Simulation summary

harmonic transition-state theory on optB88-vdW//rev-vdW-DF2 predicts that the reaction Al(C2H5)2Cl* → Al(C2H5)2* + Cl* on Al-terminated Al3Ta(110) (remark: the same calculation in rev-vdW-DF2 missed its lab check on barriers) has a log10 of the forward rate constant in s⁻¹ (200 °C) of 7.6, a log10 of the forward rate constant in s⁻¹ (300 °C) of 8.5, a log10 of the forward rate constant in s⁻¹ (400 °C) of 9.2, a log10 of the backward rate constant in s⁻¹ (300 °C, per site at unit coverages) of 11.4 and a log10 of the reaction probability per collision from the gas (300 °C) of 0.0.
harmonic transition-state theory on optB88-vdW//rev-vdW-DF2 gives the surface step SiCl$_3$OC(CH$_3$)(CHC(CH$_3$)(O))* → acac* + SiCl$_3$* on the Ni/Si-terminated NiSi(111) surface (acac: acetylacetonate) (remark: the same calculation in rev-vdW-DF2 missed its lab check on barriers; a lower, chelated state may have been missed; only an estimate, as no saddle converged) a log10 of the forward rate constant in s⁻¹ (200 °C) of 0.4, a log10 of the forward rate constant in s⁻¹ (300 °C) of 2.5 and a log10 of the forward rate constant in s⁻¹ (400 °C) of 4.1.
harmonic transition-state theory on RPBE//rev-vdW-DF2 predicts that the reaction Rh(acac)2* + O* → Rh(acac)* + CH3C(O)2CHC(CH3)O* on Rh(211) (acac: acetylacetonate) (remark: DFT didn't follow the whole path; further bonds break past the saddle) has a log10 of the forward rate constant in s⁻¹ (200 °C, per site at unit coverages) of -4.1, a log10 of the forward rate constant in s⁻¹ (300 °C, per site at unit coverages) of -1.1, a log10 of the forward rate constant in s⁻¹ (400 °C, per site at unit coverages) of 1.0 and a log10 of the backward rate constant in s⁻¹ (300 °C, per site at unit coverages) of 10.2.
harmonic transition-state theory on RPBE//rev-vdW-DF2 gives MoF$_6$_ads → MoF$_5$_ads + F_ads on silicon-terminated Mo$_3$Si(110) (remark: the barrier may be too low, as DFT didn't follow the whole path) a log10 of the forward rate constant in s⁻¹ (200 °C) of 0.3, a log10 of the forward rate constant in s⁻¹ (300 °C) of 2.2, a log10 of the forward rate constant in s⁻¹ (400 °C) of 3.6, a log10 of the backward rate constant in s⁻¹ (300 °C, per site at unit coverages) of -3.0 and a log10 of the reaction probability per collision from the gas (300 °C) of -2.5.
harmonic transition-state theory on optB88-vdW//rev-vdW-DF2 predicts that the reaction RuCp2* + H* → Ru(Cp)* + CpH* on Ru(0001) (remark: the same calculation in rev-vdW-DF2 missed its lab check on barriers; the path may rise further; only an estimate, as no saddle converged) has a log10 of the forward rate constant in s⁻¹ (200 °C, per site at unit coverages) of 3.7, a log10 of the forward rate constant in s⁻¹ (300 °C, per site at unit coverages) of 5.2, a log10 of the forward rate constant in s⁻¹ (400 °C, per site at unit coverages) of 6.2 and a log10 of the backward rate constant in s⁻¹ (300 °C, per site at unit coverages) of -8.9.
harmonic transition-state theory on r2SCAN+rVV10//rev-vdW-DF2 gives the dissociation of adsorbed 1,3-cyclohexadiene into adsorbed cyclo[CH$_2$CHCHCHCHCH] and adsorbed H on Mo(110) (chd: 1,3-cyclohexadiene) (remark: the same calculation in rev-vdW-DF2 missed its lab check on barriers) a log10 of the forward rate constant in s⁻¹ (200 °C) of 11.3, a log10 of the forward rate constant in s⁻¹ (300 °C) of 11.7, a log10 of the forward rate constant in s⁻¹ (400 °C) of 11.9, a log10 of the backward rate constant in s⁻¹ (300 °C, per site at unit coverages) of 5.1 and a log10 of the reaction probability per collision from the gas (300 °C) of 0.0.
harmonic transition-state theory on optB88-vdW//rev-vdW-DF2 predicts that the reaction Co(acac)* → Co(CH3C(O)CHC(CH2)O)* + H* on Co(0001) (acac: acetylacetonate) (remark: the same calculation in rev-vdW-DF2 missed its lab check on barriers) has a log10 of the forward rate constant in s⁻¹ (200 °C) of 9.0, a log10 of the forward rate constant in s⁻¹ (300 °C) of 9.7, a log10 of the forward rate constant in s⁻¹ (400 °C) of 10.2 and a log10 of the backward rate constant in s⁻¹ (300 °C, per site at unit coverages) of 7.0.
harmonic transition-state theory on optB88-vdW//rev-vdW-DF2 gives the reaction Al(N(CH3)2)Cl* → AlCl* + N(CH3)2* on Al/Ni-terminated NiAl(110) (remark: the same calculation in rev-vdW-DF2 missed its lab check on barriers) a log10 of the forward rate constant in s⁻¹ (200 °C) of 2.4, a log10 of the forward rate constant in s⁻¹ (300 °C) of 4.3, a log10 of the forward rate constant in s⁻¹ (400 °C) of 5.7 and a log10 of the backward rate constant in s⁻¹ (300 °C, per site at unit coverages) of 11.7.
harmonic transition-state theory on r2SCAN+rVV10//rev-vdW-DF2 gives the reaction AlH(CH$_3$)$_2$Cl* + TiCl$_3$* → Al(CH$_3$)$_2$Cl* + TiHCl$_3$* on the Al-terminated Al$_3$Ti(110) surface (remark: the same calculation in rev-vdW-DF2 missed its lab check on barriers; may include the slab's own magnetism; further bonds break past the saddle) a log10 of the forward rate constant in s⁻¹ (200 °C, per site at unit coverages) of 5.4, a log10 of the forward rate constant in s⁻¹ (300 °C, per site at unit coverages) of 6.8 and a log10 of the forward rate constant in s⁻¹ (400 °C, per site at unit coverages) of 7.7.
harmonic transition-state theory on rev-vdW-DF2 predicts that the dissociation of adsorbed SiHCl into adsorbed SiCl and H on Ir(111) (remark: this method missed its lab check on barriers; the saddle is mainly another motion than the bond's breaking) has a log10 of the forward rate constant in s⁻¹ (200 °C) of 10.8, a log10 of the forward rate constant in s⁻¹ (300 °C) of 11.1, a log10 of the forward rate constant in s⁻¹ (400 °C) of 11.4 and a log10 of the backward rate constant in s⁻¹ (300 °C, per site at unit coverages) of 4.2.
harmonic transition-state theory on r2SCAN+rVV10//rev-vdW-DF2 gives the reaction TiCp(NH)Cl* → TiCpNCl* + H* on N/Ti-terminated TiN(100) (remark: the same calculation in rev-vdW-DF2 missed its lab check on barriers) a log10 of the forward rate constant in s⁻¹ (200 °C) of -2.1, a log10 of the forward rate constant in s⁻¹ (300 °C) of 0.5, a log10 of the forward rate constant in s⁻¹ (400 °C) of 2.3 and a log10 of the backward rate constant in s⁻¹ (300 °C, per site at unit coverages) of 6.7.
harmonic transition-state theory on rev-vdW-DF2 predicts that IrF$_6$* + SiCl$_3$* → IrF$_5$* + SiCl$_3$F* on the Si-terminated IrSi(011) surface (b < a < c) (remark: this method missed its lab check on barriers; only an estimate, as no saddle converged; further bonds break past the saddle) has a log10 of the forward rate constant in s⁻¹ (200 °C, per site at unit coverages) of 9.6, a log10 of the forward rate constant in s⁻¹ (300 °C, per site at unit coverages) of 10.0, a log10 of the forward rate constant in s⁻¹ (400 °C, per site at unit coverages) of 10.3 and a log10 of the backward rate constant in s⁻¹ (300 °C, per site at unit coverages) of -0.5.
harmonic transition-state theory on r2SCAN+rVV10//rev-vdW-DF2 predicts that the reaction cod* → cyclo[CH2CH2CHCHCH2CHCHCH]* + H* on Cu(111) (cod: 1,5-cyclooctadiene) (remark: the same calculation in rev-vdW-DF2 missed its lab check on barriers) has a log10 of the forward rate constant in s⁻¹ (200 °C) of 4.6, a log10 of the forward rate constant in s⁻¹ (300 °C) of 6.0, a log10 of the forward rate constant in s⁻¹ (400 °C) of 7.0, a log10 of the backward rate constant in s⁻¹ (300 °C, per site at unit coverages) of 7.4 and a log10 of the reaction probability per collision from the gas (300 °C) of -2.4.
harmonic transition-state theory on optB88-vdW//rev-vdW-DF2 gives the reaction RuCp2* → Ru(Cp)* + (Cp)* on Al-terminated RuAl(100) (remark: the same calculation in rev-vdW-DF2 missed its lab check on barriers; the saddle is mainly another motion than the bond's breaking) a log10 of the forward rate constant in s⁻¹ (200 °C) of -4.1, a log10 of the forward rate constant in s⁻¹ (300 °C) of -1.4, a log10 of the forward rate constant in s⁻¹ (400 °C) of 0.6, a log10 of the backward rate constant in s⁻¹ (300 °C, per site at unit coverages) of -19.9 and a log10 of the reaction probability per collision from the gas (300 °C) of -12.0.
harmonic transition-state theory on rev-vdW-DF2 gives the reaction Ta(N(CH3)2)2(NH)* → Ta(HN(CH3)2)(N(CH3)2)N* on N-terminated ε-TaN(10-11) (remark: this method missed its lab check on barriers) a log10 of the forward rate constant in s⁻¹ (200 °C) of -2.4, a log10 of the forward rate constant in s⁻¹ (300 °C) of 0.3, a log10 of the forward rate constant in s⁻¹ (400 °C) of 2.2 and a log10 of the backward rate constant in s⁻¹ (300 °C) of 6.0.
harmonic transition-state theory on optB88-vdW//rev-vdW-DF2 predicts that the reaction Ti(N(CH3)2)4* → Ti(CH3NCH2)(N(CH3)2)3* + H* on Al-terminated γ-TiAl(110) (remark: the same calculation in rev-vdW-DF2 missed its lab check on barriers; DFT didn't follow the whole path) has a log10 of the forward rate constant in s⁻¹ (200 °C) of 1.3, a log10 of the forward rate constant in s⁻¹ (300 °C) of 3.3, a log10 of the forward rate constant in s⁻¹ (400 °C) of 4.8, a log10 of the backward rate constant in s⁻¹ (300 °C, per site at unit coverages) of 1.4 and a log10 of the reaction probability per collision from the gas (300 °C) of -4.8.
harmonic transition-state theory on r2SCAN+rVV10//rev-vdW-DF2 gives the reaction Pt(CH3)3(Cp)* → Pt(cyclo[CCHCHCHCH])(CH3)3* + H* on Si-terminated PtSi(011) (axes b < a < c) (remark: the same calculation in rev-vdW-DF2 missed its lab check on barriers) a log10 of the forward rate constant in s⁻¹ (200 °C) of 6.9, a log10 of the forward rate constant in s⁻¹ (300 °C) of 7.8, a log10 of the forward rate constant in s⁻¹ (400 °C) of 8.5, a log10 of the backward rate constant in s⁻¹ (300 °C, per site at unit coverages) of -8.7 and a log10 of the reaction probability per collision from the gas (300 °C) of -1.2.
harmonic transition-state theory on r2SCAN+rVV10//rev-vdW-DF2 gives the reaction Al(acac)(CH3)2* → Al(acac)(CH3)* + CH3* on Al/Ir-terminated IrAl(110) (acac: acetylacetonate) (remark: the same calculation in rev-vdW-DF2 missed its lab check on barriers; a bond is so stretched that an adsorbate may be little more than its pieces) a log10 of the forward rate constant in s⁻¹ (200 °C) of 11.7, a log10 of the forward rate constant in s⁻¹ (300 °C) of 12.0 and a log10 of the forward rate constant in s⁻¹ (400 °C) of 12.2.
harmonic transition-state theory on rev-vdW-DF2 predicts that the reaction SiBr3Cl* → SiBr2Cl* + Br* on Si-terminated ZrSi2(021) (axes c < a < b) (remark: this method missed its lab check on barriers) has a log10 of the forward rate constant in s⁻¹ (200 °C) of 11.8, a log10 of the forward rate constant in s⁻¹ (300 °C) of 12.0, a log10 of the forward rate constant in s⁻¹ (400 °C) of 12.1, a log10 of the backward rate constant in s⁻¹ (300 °C, per site at unit coverages) of -4.4 and a log10 of the reaction probability per collision from the gas (300 °C) of -1.2.
harmonic transition-state theory on optB88-vdW//rev-vdW-DF2 predicts that the loss of one H atom from adsorbed CH$_3$C(C)CH$_3$ to the Al/Co-terminated CoAl(110) surface, leaving CH$_3$C(C)CH$_2$* and H* (remark: the same calculation in rev-vdW-DF2 missed its lab check on barriers) has a log10 of the forward rate constant in s⁻¹ (200 °C) of 2.9, a log10 of the forward rate constant in s⁻¹ (300 °C) of 4.6, a log10 of the forward rate constant in s⁻¹ (400 °C) of 5.8 and a log10 of the backward rate constant in s⁻¹ (300 °C, per site at unit coverages) of 4.2.
harmonic transition-state theory on r2SCAN+rVV10//rev-vdW-DF2 predicts that splitting of Al(CH₂CHCH₂)Cl₂* into AlCl₂* + CH₂CHCH₂* on the mixed aluminum/rhodium-terminated RhAl(110) surface (remark: the same calculation in rev-vdW-DF2 missed its lab check on barriers) has a log10 of the forward rate constant in s⁻¹ (200 °C) of 10.2, a log10 of the forward rate constant in s⁻¹ (300 °C) of 10.6, a log10 of the forward rate constant in s⁻¹ (400 °C) of 10.9, a log10 of the backward rate constant in s⁻¹ (300 °C, per site at unit coverages) of 7.4 and a log10 of the reaction probability per collision from the gas (300 °C) of 0.0.
harmonic transition-state theory on RPBE//rev-vdW-DF2 gives SiIOCH$_3$(a) → CH$_3$O(a) + SiI(a) at the Si-terminated NbSi$_2$(10$\bar{1}$2) surface (remark: the surface itself rearranges; the barrier may be too low, as DFT didn't follow the whole path) a log10 of the forward rate constant in s⁻¹ (200 °C) of 12.6, a log10 of the forward rate constant in s⁻¹ (300 °C) of 12.7 and a log10 of the forward rate constant in s⁻¹ (400 °C) of 12.7.
harmonic transition-state theory on rev-vdW-DF2 gives the reaction SiF* + H* → HF* + Si* on Ru/Si-terminated CsCl-type RuSi(110) (remark: this method missed its lab check on barriers) a log10 of the forward rate constant in s⁻¹ (200 °C, per site at unit coverages) of -8.3, a log10 of the forward rate constant in s⁻¹ (300 °C, per site at unit coverages) of -4.6, a log10 of the forward rate constant in s⁻¹ (400 °C, per site at unit coverages) of -2.1 and a log10 of the backward rate constant in s⁻¹ (300 °C, per site at unit coverages) of 9.7.
harmonic transition-state theory on rev-vdW-DF2 predicts that the reaction Hf(N(CH3)2)3(NH2)* → Hf(N(CH3)2)3* + NH2* on Hf/N-terminated HfN(100) (remark: this method missed its lab check on barriers) has a log10 of the forward rate constant in s⁻¹ (200 °C) of 0.9, a log10 of the forward rate constant in s⁻¹ (300 °C) of 3.2 and a log10 of the forward rate constant in s⁻¹ (400 °C) of 4.8.